DFT results

With r2SCAN+rVV10 shifted to the HSE06 gap, we obtain for YAuSnTe3 (Pnma) a refractive index in the long-wavelength limit of 3.91, an ion-clamped dielectric constant of 15.3, an index of refraction at 589 nm of 5.07, an optical birefringence (λ → ∞) of 0.283, an optical birefringence at 589 nm of 0.055 and an energy at which direct absorption first reaches 1 per micrometre of 1.57 eV.
With r2SCAN shifted to the HSE06 gap, we obtain for LiCuThS3 (Cmcm) a refractive index in the long-wavelength limit of 2.48, an ion-clamped dielectric constant of 6.14, an index of refraction at 589 nm of 2.64, an optical birefringence (λ → ∞) of 0.185, an optical birefringence at 589 nm of 0.207 and an Abbe no. of 11.
Calculations on La3Ag3Bi4 (I-43d) with r2SCAN shifted to the HSE06 gap+SOC yield a refractive index in the long-wavelength limit of 4.93, an ion-clamped dielectric constant of 24.3, an index of refraction at 589 nm of 4.47, an energy at which direct absorption first reaches 1 per micrometre of 0.77 eV, a calculated absorption threshold measured from the band-gap energy of 0.26 eV and an energy at which direct absorption first reaches 10 per micrometre of 1.08 eV.
Calculations on K3La3HfS8 (R-3m) with r2SCAN+rVV10 shifted to the HSE06 gap yield a refractive index in the long-wavelength limit of 2.18, an ion-clamped dielectric constant of 4.75, an index of refraction at 589 nm of 2.30, an optical birefringence (λ → ∞) of 0.166, an optical birefringence at 589 nm of 0.212 and an Abbe no. of 12.
With r2SCAN shifted to the HSE06 gap, we obtain for post-perovskite calcium ruthenium trioxide a refractive index in the long-wavelength limit of 2.68, an ion-clamped dielectric constant of 7.17, an index of refraction at 589 nm of 2.70, an optical birefringence (λ → ∞) of 0.660, an optical birefringence at 589 nm of 0.861 and an energy at which direct absorption first reaches 1 per micrometre of 1.84 eV.
With r2SCAN shifted to the HSE06 gap, we obtain for Sr2Zn2As3 (C2/m) a refractive index in the long-wavelength limit of 3.25, an ion-clamped dielectric constant of 10.6, an index of refraction at 589 nm of 3.51, an optical birefringence (λ → ∞) of 0.212, an optical birefringence at 589 nm of 0.446 and an energy at which direct absorption first reaches 1 per micrometre of 1.21 eV.
Calculations on CsPaI6 (R-3m) with r2SCAN+rVV10 shifted to the HSE06 gap yield a refractive index in the long-wavelength limit of 2.09, an ion-clamped dielectric constant of 4.35, an index of refraction at 589 nm of 2.26, an optical birefringence (λ → ∞) of 0.008, an optical birefringence at 589 nm of 0.015 and an energy at which direct absorption first reaches 1 per micrometre of 2.41 eV.
With r2SCAN shifted to the HSE06 gap, we obtain for La2LuSbO7 (Imma) a refractive index in the long-wavelength limit of 1.95, an ion-clamped dielectric constant of 3.81, an index of refraction at 589 nm of 1.98, an optical birefringence (λ → ∞) of 0.008, an optical birefringence at 589 nm of 0.009 and an Abbe no. of 43.
With r2SCAN+rVV10 shifted to the HSE06 gap, we obtain for Cs3NbTeS3 (R3m) a refractive index in the long-wavelength limit of 2.11, an ion-clamped dielectric constant of 4.44, an index of refraction at 589 nm of 2.26, an optical birefringence (λ → ∞) of 0.058, an optical birefringence at 589 nm of 0.109 and an Abbe no. of 8.1.
With r2SCAN+rVV10 shifted to the HSE06 gap, we obtain for MnSb4Se7 (C2/m) a refractive index in the long-wavelength limit of 4.31, an ion-clamped dielectric constant of 18.6, an index of refraction at 589 nm of 4.62, an optical birefringence (λ → ∞) of 1.045, an optical birefringence at 589 nm of 0.743 and an energy at which direct absorption first reaches 1 per micrometre of 0.96 eV.
With r2SCAN shifted to the HSE06 gap, we obtain for TbDyO2Se (P3m1) a refractive index in the long-wavelength limit of 2.25, an ion-clamped dielectric constant of 5.05, an index of refraction at 589 nm of 2.32, an optical birefringence (λ → ∞) of 0.035, an optical birefringence at 589 nm of 0.036 and an Abbe no. of 24.
Calculations on Rb2MgMnH6 (P-3m1) with r2SCAN shifted to the HSE06 gap yield a refractive index in the long-wavelength limit of 1.71, an ion-clamped dielectric constant of 2.93, an index of refraction at 589 nm of 1.76, an optical birefringence (λ → ∞) of 0.094, an optical birefringence at 589 nm of 0.121 and an energy at which direct absorption first reaches 1 per micrometre of 3.32 eV.
Calculations on Rb2BaP4O12 (I-4) with r2SCAN shifted to the HSE06 gap yield a refractive index in the long-wavelength limit of 1.54, an ion-clamped dielectric constant of 2.37, an index of refraction at 589 nm of 1.55, an optical birefringence (λ → ∞) of 0.014, an optical birefringence at 589 nm of 0.014 and an Abbe no. of 79.
Calculations on sodium hexahydroxyplatinate (P-3) with r2SCAN+rVV10 shifted to the HSE06 gap yield a refractive index in the long-wavelength limit of 1.76, an ion-clamped dielectric constant of 3.11, an index of refraction at 589 nm of 1.79, an optical birefringence (λ → ∞) of 0.043, an optical birefringence at 589 nm of 0.045 and an Abbe no. of 35.
With r2SCAN shifted to the HSE06 gap, we obtain for Na3P4 (R-3c) a refractive index in the long-wavelength limit of 2.53, an ion-clamped dielectric constant of 6.43, an index of refraction at 589 nm of 2.89, an optical birefringence (λ → ∞) of 0.334, an optical birefringence at 589 nm of 0.508 and an energy at which direct absorption first reaches 1 per micrometre of 2.33 eV.
Calculations on Na2In2IrO6 (C2/m) with r2SCAN shifted to the HSE06 gap yield a refractive index in the long-wavelength limit of 2.46, an ion-clamped dielectric constant of 6.04, an index of refraction at 589 nm of 1.87, an optical birefringence (λ → ∞) of 0.913, an optical birefringence at 589 nm of 2.784 and an energy at which direct absorption first reaches 1 per micrometre of 1.50 eV.
Calculations on RbVF4 (Cmmm) with r2SCAN+U shifted to the HSE06 gap yield a refractive index in the long-wavelength limit of 1.48, an ion-clamped dielectric constant of 2.18, an index of refraction at 589 nm of 1.49, an optical birefringence (λ → ∞) of 0.041, an optical birefringence at 589 nm of 0.043 and an Abbe no. of 64.
With r2SCAN+U shifted to the HSE06 gap, we obtain for magnesium ferrite (Cmcm) a refractive index in the long-wavelength limit of 2.22, an ion-clamped dielectric constant of 4.91, an index of refraction at 589 nm of 2.33, an optical birefringence (λ → ∞) of 0.044, an optical birefringence at 589 nm of 0.063 and an energy at which direct absorption first reaches 1 per micrometre of 3.20 eV. As measured, MgFe2O4 (magnesioferrite, Fd-3m) has a refractive index of 2.39 (at 589 nm).
With r2SCAN+rVV10 shifted to the HSE06 gap, we obtain for Cs2YNpSe4 (P2/m) a refractive index in the long-wavelength limit of 2.32, an ion-clamped dielectric constant of 5.39, an index of refraction at 589 nm of 2.58, an optical birefringence (λ → ∞) of 0.231, an optical birefringence at 589 nm of 0.370 and an energy at which direct absorption first reaches 1 per micrometre of 1.61 eV.
With r2SCAN shifted to the HSE06 gap, we obtain for Ba3SrPa2N6 (C2/m) a refractive index in the long-wavelength limit of 2.62, an ion-clamped dielectric constant of 6.84, an index of refraction at 589 nm of 2.95, an optical birefringence (λ → ∞) of 0.097, an optical birefringence at 589 nm of 0.131 and an energy at which direct absorption first reaches 1 per micrometre of 1.48 eV.
Calculations on NH4BH4 (Pma2) with r2SCAN+rVV10 shifted to the HSE06 gap yield a refractive index in the long-wavelength limit of 1.62, an ion-clamped dielectric constant of 2.61, an index of refraction at 589 nm of 1.63, an optical birefringence (λ → ∞) of 0.009, an optical birefringence at 589 nm of 0.009 and an Abbe no. of 50.
Calculations on CsIrTe2 (R3m) with r2SCAN+rVV10 shifted to the HSE06 gap yield a refractive index in the long-wavelength limit of 3.20, an ion-clamped dielectric constant of 10.2, an index of refraction at 589 nm of 4.58, an optical birefringence (λ → ∞) of 0.533, an optical birefringence at 589 nm of 1.665 and an energy at which direct absorption first reaches 1 per micrometre of 1.82 eV.
With r2SCAN shifted to the HSE06 gap, we obtain for Li3AgH4 (Pmn21) a refractive index in the long-wavelength limit of 2.02, an ion-clamped dielectric constant of 4.10, an index of refraction at 589 nm of 2.12, an optical birefringence (λ → ∞) of 0.054, an optical birefringence at 589 nm of 0.067 and an Abbe no. of 15.
Calculations on Na2Pb3UTe6 (C2/m) with r2SCAN+rVV10 shifted to the HSE06 gap yield a refractive index in the long-wavelength limit of 3.11, an ion-clamped dielectric constant of 9.69, an index of refraction at 589 nm of 3.67, an optical birefringence (λ → ∞) of 0.151, an optical birefringence at 589 nm of 0.283 and an energy at which direct absorption first reaches 1 per micrometre of 1.57 eV.
With r2SCAN+rVV10 shifted to the HSE06 gap, we obtain for Cs2KPb2Cl7 (I4/mmm) a refractive index in the long-wavelength limit of 1.83, an ion-clamped dielectric constant of 3.34, an index of refraction at 589 nm of 1.90, an optical birefringence (λ → ∞) of 0.018, an optical birefringence at 589 nm of 0.037 and an Abbe no. of 14.
Calculations on AgGeTe3 (Cc) with r2SCAN+rVV10 shifted to the HSE06 gap yield a refractive index in the long-wavelength limit of 3.60, an ion-clamped dielectric constant of 13.0, an index of refraction at 589 nm of 4.19, an optical birefringence (λ → ∞) of 0.591, an optical birefringence at 589 nm of 0.385 and an energy at which direct absorption first reaches 1 per micrometre of 1.40 eV.
Calculations on Sr2EuAsCl3 (P4/mmm) with r2SCAN+rVV10 shifted to the HSE06 gap yield a refractive index in the long-wavelength limit of 2.05, an ion-clamped dielectric constant of 4.21, an index of refraction at 589 nm of 2.31, an optical birefringence (λ → ∞) of 0.103, an optical birefringence at 589 nm of 0.219 and an energy at which direct absorption first reaches 1 per micrometre of 1.87 eV.
With r2SCAN shifted to the HSE06 gap, we obtain for RaMg(CO3)2 (R-3m) a refractive index in the long-wavelength limit of 1.65, an ion-clamped dielectric constant of 2.73, an index of refraction at 589 nm of 1.67, an optical birefringence (λ → ∞) of 0.155, an optical birefringence at 589 nm of 0.163 and an Abbe no. of 72.
With r2SCAN+U shifted to the HSE06 gap, we obtain for YNiPuO6 (P-31c) a refractive index in the long-wavelength limit of 2.32, an ion-clamped dielectric constant of 5.37, an index of refraction at 589 nm of 2.50, an optical birefringence (λ → ∞) of 0.135, an optical birefringence at 589 nm of 0.185 and an energy at which direct absorption first reaches 1 per micrometre of 2.74 eV.
Calculations on C18H18Cu3N18Na2O6 (P-1) with r2SCAN+rVV10 shifted to the HSE06 gap yield a refractive index in the long-wavelength limit of 1.88, an ion-clamped dielectric constant of 3.54, an index of refraction at 589 nm of 2.00, an optical birefringence (λ → ∞) of 0.525, an optical birefringence at 589 nm of 0.659 and an energy at which direct absorption first reaches 1 per micrometre of 2.34 eV.
Calculations on thallium tantalum selenide (I-43m) with r2SCAN+rVV10 shifted to the HSE06 gap yield a refractive index in the long-wavelength limit of 2.76, an ion-clamped dielectric constant of 7.63, an index of refraction at 589 nm of 3.07, an Abbe no. of 6.4, an energy at which direct absorption first reaches 1 per micrometre of 2.92 eV and a calculated absorption threshold measured from the band-gap energy of 0.15 eV.
Calculations on BaPdO3 (C2/m) with r2SCAN shifted to the HSE06 gap yield a refractive index in the long-wavelength limit of 2.55, an ion-clamped dielectric constant of 6.50, an index of refraction at 589 nm of 2.81, an optical birefringence (λ → ∞) of 0.237, an optical birefringence at 589 nm of 0.294 and an energy at which direct absorption first reaches 1 per micrometre of 2.53 eV.